{"formula": "MnGaGe", "sg": "P4/nmm", "case": "+1.5% shear strain between [110] and [001]", "xc": "LDA", "electronic density of states near the Fermi level (within about 0.2 eV) [states/eV per atom]": 0.642, "spin polarization near the Fermi level [%]": -15.52, "maximum local spin moment [μ_B]": 2.170, "strain-induced change in total energy [meV/atom]": 0.753, "shear stress component [GPa]": 1.181, "lab value": "unstrained MnGaGe (Cu2Sb type, P4/nmm): ordered moment = 1.66 μB (for Mn, M(I) site)"}
{"formula": "L12 FePd3", "sg": "Pm-3m", "case": "pressure: 5 GPa", "xc": "HSE06", "computed band-gap energy [eV]": 0.00, "lab value": "FePd3 (Pm-3m) at ambient pressure: band gap = 0 eV (a metal, no gap)"}
{"formula": "orthorhombic Mn-Pt-Ni compound MnPtNi4", "sg": "Cmmm", "case": "uniaxially strained by +0.75% along [100]", "xc": "PBEsol", "electronic density of states near the Fermi level (within about 0.2 eV) [states/eV per atom]": 1.046, "spin polarization near the Fermi level [%]": -32.11, "maximum local spin moment [μ_B]": 3.280, "strain-induced change in total energy [meV/atom]": 0.379, "uniaxial stress (+ tensile, − compressive) [GPa]": 1.390}
{"formula": "Al2PAs", "sg": "R-3m", "case": "+0.8% biaxial strain in the (0001) plane", "xc": "revTPSS", "mean atomic volume [Å³ per atom]": 17.2}
{"formula": "tetragonal ordered BeS0.5Te0.5", "sg": "I-42d", "case": "+2.4% (001) biaxial strain", "xc": "r2SCAN", "lowest zone-centre optic mode frequency (negative when imaginary) [cm⁻¹]": 126.5, "average ε∞": 6.122, "isotropically averaged refractive index n(λ → ∞)": 2.474, "Δn (ne − no)": -0.029}
{"formula": "Sc2SeP", "sg": "P63/mmc", "xc": "PBEsol", "electronic density of states near the Fermi level (within about 0.2 eV) [states/eV per atom]": 0.453, "VRH shear modulus G [GPa]": 66.78, "polycrystalline Young's modulus (Hill) [GPa]": 163.2, "C11 [GPa]": 169.1, "C12 [GPa]": 53.72, "C13 [GPa]": 62.71}
{"formula": "orthorhombic NbVN2 (niobium vanadium nitride)", "sg": "Imm2", "case": "uniaxially strained by +2.4% along [001]", "xc": "PBEsol", "remark": "doubtful", "λ": 0.095, "electronic MFP λe (T = 300 K) [nm]": 19.12}
{"formula": "orthorhombic ordered In0.5Ga0.5As", "sg": "Pmc21", "xc": "r2SCAN", "mean atomic volume [Å³ per atom]": 25.5}
{"formula": "SrLa2Se2F4", "sg": "I4/mmm", "case": "on the lattice of SrLa2S2F4", "xc": "SevenNet-0+D3(BJ) (machine-learned potential)", "remark": "without LO-TO splitting", "highest phonon wavenumber at q = 0 (without LO–TO splitting) [cm⁻¹]": 366}
{"formula": "rhombohedral La-Pt-Al compound La2PtAl3", "sg": "R-3m", "case": "pressure: 0.5 GPa", "xc": "HSEsol", "mean atomic volume [Å³ per atom]": 20.6}
{"formula": "trigonal Al1 Ga1 O12 Sc2 W2", "sg": "P-3", "xc": "HSE06", "mean atomic volume [Å³ per atom]": 10.6}
{"formula": "rhombohedral Li7TaO6 (lithium tantalum oxide)", "sg": "R3", "case": "(11-20) biaxial strain, ε∥ = -2.25%, ε⊥ = 0", "xc": "DD-RSH-CAM", "computed minimum direct band gap [eV]": 8.377}